First-principles data

Q: What does transition-state theory on ωB97M(2)//PBE0-D3(BJ) give for the gas-phase reaction Te(OMe)2 + H2O → Te(OH)(OMe) + MeOH (remark: not checked against measurements; the barrier from the reactants' complex may be much higher)?
A: The common logarithm of the pseudo-unimolecular rate constant in s⁻¹ at 200 °C with the co-reactant at 100 Pa is -4.1, the common logarithm of the pseudo-unimolecular rate constant in s⁻¹ at 300 °C with the co-reactant at 100 Pa is -3.0 and the common logarithm of the pseudo-unimolecular rate constant in s⁻¹ at 400 °C with the co-reactant at 100 Pa is -2.2.

Task: estimate the transition-state theory on ωB97M-V//PBE0-D3(BJ) result for the gas-phase reaction WF4 + H2 → WHF3 + HF (remark: not checked against measurements; spin-contaminated; the products need a change of spin; oxidative addition wasn't searched).
Answer: common logarithm of the pseudo-unimolecular rate constant in s⁻¹ at 200 °C with the co-reactant at 100 Pa -10.5, common logarithm of the pseudo-unimolecular rate constant in s⁻¹ at 300 °C with the co-reactant at 100 Pa -7.9 and common logarithm of the pseudo-unimolecular rate constant in s⁻¹ at 400 °C with the co-reactant at 100 Pa -6.1

Task: estimate the transition-state theory on CCSD(T)//PBE0-D3(BJ) result for the gas-phase reaction BBr3 + H2S → BBr2(SH) + HBr (remark: not checked against measurements; the barrier from the reactants' complex may be much higher).
Answer: common logarithm of the pseudo-unimolecular rate constant in s⁻¹ at 200 °C with the co-reactant at 100 Pa -5.6, common logarithm of the pseudo-unimolecular rate constant in s⁻¹ at 300 °C with the co-reactant at 100 Pa -4.1 and common logarithm of the pseudo-unimolecular rate constant in s⁻¹ at 400 °C with the co-reactant at 100 Pa -3.1

Q: What does transition-state theory on ωB97M-V//PBE0-D3(BJ) give for the gas-phase reaction SiH2Me2 + H2O → SiHMe2(OH) + H2 (remark: not checked against measurements; the barrier from the reactants' complex may be much higher)?
A: The common logarithm of the pseudo-unimolecular rate constant in s⁻¹ at 200 °C with the co-reactant at 100 Pa is -13.5, the common logarithm of the pseudo-unimolecular rate constant in s⁻¹ at 300 °C with the co-reactant at 100 Pa is -10.6 and the common logarithm of the pseudo-unimolecular rate constant in s⁻¹ at 400 °C with the co-reactant at 100 Pa is -8.6.

Task: estimate the transition-state theory on CCSD(T)//ωB97M-V result for the gas-phase reaction CoCl2(tmeda) + H2 → CoHCl(tmeda) + HCl (tmeda: tetramethylethylenediamine) (remark: not checked against measurements; the saddle lies below the separated products; oxidative addition wasn't searched).
Answer: common logarithm of the pseudo-unimolecular rate constant in s⁻¹ at 200 °C with the co-reactant at 100 Pa -9.7, common logarithm of the pseudo-unimolecular rate constant in s⁻¹ at 300 °C with the co-reactant at 100 Pa -7.2 and common logarithm of the pseudo-unimolecular rate constant in s⁻¹ at 400 °C with the co-reactant at 100 Pa -5.5

Task: estimate the transition-state theory on ωB97M(2)//PBE0-D3(BJ) result for the gas-phase reaction WO2F2 + H2 → WO2HF + HF (remark: not checked against measurements).
Answer: common logarithm of the pseudo-unimolecular rate constant in s⁻¹ at 200 °C with the co-reactant at 100 Pa -11.0, common logarithm of the pseudo-unimolecular rate constant in s⁻¹ at 300 °C with the co-reactant at 100 Pa -8.4 and common logarithm of the pseudo-unimolecular rate constant in s⁻¹ at 400 °C with the co-reactant at 100 Pa -6.6

Q: What does transition-state theory on PBE0-D3(BJ) give for the gas-phase reaction Rh(acac)(C2H4)2 + H2 → RhH(C2H4)2 + Hacac (acac: acetylacetonato) (remark: not checked against measurements; the saddle lies below the separated products; oxidative addition wasn't searched)?
A: The common logarithm of the pseudo-unimolecular rate constant in s⁻¹ at 200 °C with the co-reactant at 100 Pa is -6.9, the common logarithm of the pseudo-unimolecular rate constant in s⁻¹ at 300 °C with the co-reactant at 100 Pa is -4.9 and the common logarithm of the pseudo-unimolecular rate constant in s⁻¹ at 400 °C with the co-reactant at 100 Pa is -3.5.

Task: estimate the transition-state theory on PBE0-D3(BJ) result for the gas-phase reaction SiH(NMe2)3 + H2O → Si(NMe2)3(OH) + H2 (remark: not checked against measurements; the barrier from the reactants' complex may be much higher).
Answer: common logarithm of the pseudo-unimolecular rate constant in s⁻¹ at 200 °C with the co-reactant at 100 Pa -13.5, common logarithm of the pseudo-unimolecular rate constant in s⁻¹ at 300 °C with the co-reactant at 100 Pa -10.8 and common logarithm of the pseudo-unimolecular rate constant in s⁻¹ at 400 °C with the co-reactant at 100 Pa -8.9

Q: What does transition-state theory on PBE0-D3(BJ) give for the gas-phase reaction Mg(OEt)2 + NH3 → Mg(NH2)(OEt) + EtOH (remark: not checked against measurements; the saddle lies below the separated products; the reactants first form a complex; the barrier from the reactants' complex may be much higher)?
A: The common logarithm of the pseudo-unimolecular rate constant in s⁻¹ at 200 °C with the co-reactant at 100 Pa is 2.2, the common logarithm of the pseudo-unimolecular rate constant in s⁻¹ at 300 °C with the co-reactant at 100 Pa is 3.3 and the common logarithm of the pseudo-unimolecular rate constant in s⁻¹ at 400 °C with the co-reactant at 100 Pa is 4.2.

Q: What does transition-state theory on r2SCAN-D4//PBE0-D3(BJ) give for the gas-phase reaction P(NEt2)3 + NH3 → P(NH2)(NEt2)2 + HNEt2 (remark: not checked against measurements; the barrier from the reactants' complex may be much higher)?
A: The common logarithm of the pseudo-unimolecular rate constant in s⁻¹ at 200 °C with the co-reactant at 100 Pa is -20.1, the common logarithm of the pseudo-unimolecular rate constant in s⁻¹ at 300 °C with the co-reactant at 100 Pa is -16.2 and the common logarithm of the pseudo-unimolecular rate constant in s⁻¹ at 400 °C with the co-reactant at 100 Pa is -13.5.

Q: What does transition-state theory on ωB97M-V//PBE0-D3(BJ) give for the gas-phase reaction AlH3 + NH3 → AlH2(NH2) + H2 (remark: not checked against measurements; the barrier from the reactants' complex may be much higher)?
A: The common logarithm of the pseudo-unimolecular rate constant in s⁻¹ at 200 °C with the co-reactant at 100 Pa is 2.6, the common logarithm of the pseudo-unimolecular rate constant in s⁻¹ at 300 °C with the co-reactant at 100 Pa is 2.8 and the common logarithm of the pseudo-unimolecular rate constant in s⁻¹ at 400 °C with the co-reactant at 100 Pa is 2.9.

Task: estimate the transition-state theory on r2SCAN-D4//PBE0-D3(BJ) result for the gas-phase reaction Nb(OEt)5 + SiH4 → NbH(OEt)4 + SiH3(OEt) (remark: not checked against measurements; the saddle lies below the separated products; a lower saddle may have been missed).
Answer: common logarithm of the pseudo-unimolecular rate constant in s⁻¹ at 200 °C with the co-reactant at 100 Pa -1.5, common logarithm of the pseudo-unimolecular rate constant in s⁻¹ at 300 °C with the co-reactant at 100 Pa -0.9 and common logarithm of the pseudo-unimolecular rate constant in s⁻¹ at 400 °C with the co-reactant at 100 Pa -0.5